Computed values

Compound & Space group & System & Theory & Remark & Result & experiment \\
\hline
PdPtZrSc(110) surface & F-43m, No. 216 & t_film = 7.0 Å & r2SCAN & - & workfunction 3.6 eV & - \\
RuHf2(101) surface & P4/mmm, No. 123 & t_film = 12.3 Å & r2SCAN & - & ⟨dNN⟩ 2.756 Å; film thickness (nucleus to nucleus) 10.92 Å; shortest interatomic distance 2.558 Å & - \\
Al3Cu3Pt & R3m, No. 160 & neutral platinum-on-aluminum antisite (next to 6 Al and 6 Cu), 28 atoms per supercell & HSE06 & - & density of states within about 0.4 eV of the Fermi energy 0.286 states/eV per atom & - \\
RhSrBaGe(11-20) surface & R3m, No. 160 & t_film = 6.5 Å & mBEEF & - & workfunction 2.6 eV & - \\
Sn5Ge2Si9 & P1, No. 1 & neutral silicon-on-germanium antisite (next to 1 Ge, 1 Si and 2 Sn), 32-atom cell, μi = μi(pure element) & PET-OMAD-S (machine-learned potential) & - & defect formation energy 0.1 eV & - \\
AuCuRb2Cl6(100) surface & I4/mmm, No. 139 & t_film = 3.5 Å & PBEsol & - & calculated direct gap Eg,dir 0.229 eV & - \\
TaZrHfTe4Se2 & Cm, No. 8 & - & HSE06+D3(BJ) & - & calculated band gap 0.0 eV & - \\
Sn2PbCaTeS3 & C2/m, No. 12 & - & MACE-MPA-0 (machine-learned potential) & - & bulk modulus B 48 GPa & - \\
hexagonal CrSi2 & - & iridium substituting for chromium, 1 in every 9 substituted & MGGAC & - & calculated energy separation between the highest filled and lowest empty states 0.000 eV & - \\
RhV5Si2 & P-4m2, No. 115 & - & r2SCAN & - & density of states within about 0.4 eV of the Fermi energy 0.637 states/eV per atom & - \\
VMg4O5(001) surface & I4/m, No. 87 & t_film = 8.5 Å & N12-SX & not the ground state & ionization potential 2.5 eV & - \\
Zn7Ag2 & P-31m, No. 162 & nickel substituting for silver, 1 in every 6 substituted & LDA & - & density of states within about 0.4 eV of the Fermi energy 0.287 states/eV per atom & - \\
Mn5Si3-type Y5Si3 & - & titanium substituting for silicon, 1 in every 12 substituted & PBEsol & - & density of states within about 0.4 eV of the Fermi energy 0.808 states/eV per atom; spin polarisation near the Fermi level -1.09 %; net magnetic moment of the simulation cell (spin only) 3.055 Bohr magnetons; maximum atom-resolved spin moment 1.370 Bohr magnetons & - \\
FeB4O7 & Cmcm & Cu substituting for Fe, 1 in 4 & PBEsol & - & density of states within about 0.4 eV of the Fermi energy 0.222 states/eV per atom; spin polarisation near the Fermi level -99.20 %; net magnetic moment of the simulation cell (spin only) 13 Bohr magnetons; maximum atom-resolved spin moment 3.537 Bohr magnetons & - \\
h-BN & P6_3/mmc, No. 194 & lead substituting for boron, 1 in every 24 substituted & r²SCAN+rVV10 & - & lattice parameter a 2.508 Å; length of lattice vector c 8.456 Å; average nearest-neighbor distance at the 3-coordinate dopant site 2.227 Å; volume change per atom 30.32 % & - \\
SrHfO3 & Ima2 & - & r2SCAN & - & ΔHf -3.5 eV/atom & SrHfO3 (monoclinic): formation enthalpy -1783.6 kJ/mol (298 K) \\